We ran HSE06 hybrid DFT on Ge on Al's site next to Ti on Al's site in wurtzite AlN in P63mc (charge +1, spin 1/2, about Cs symmetry, nucleus: Al with 4 N at 1.87 to 1.90 Å, 3.16 Å from the atom with the most spin, mean of 2 alike) and found that its quadrupole coupling eQVzz/h of ²⁷Al is 2.15 MHz, its field-gradient asymmetry η is 0.84, its net spin on the atom (in its Voronoi cell) is 0.003 electrons, its net s spin on the atom (in its PAW sphere) is 0.001 electrons and its net p spin on the atom (in its PAW sphere) is 0.001 electrons.

We ran PBEsol on HSE06 geometries on a Zr–Cl defect pair (Zr_Al–Cl_O) in alpha-Al2O3 (charge 0, spin 1, about C1 symmetry, nucleus: Al with 5 O at 1.77 to 2.04 Å and 1 Cl at 2.11 Å, 4.0 Å from the atom with the most spin) (remark: the ground state is unsure) and found that its quadrupole coupling eQVzz/h of ²⁷Al is -6.85 MHz and its net spin on the atom (in its Voronoi cell) is 0.026 electrons.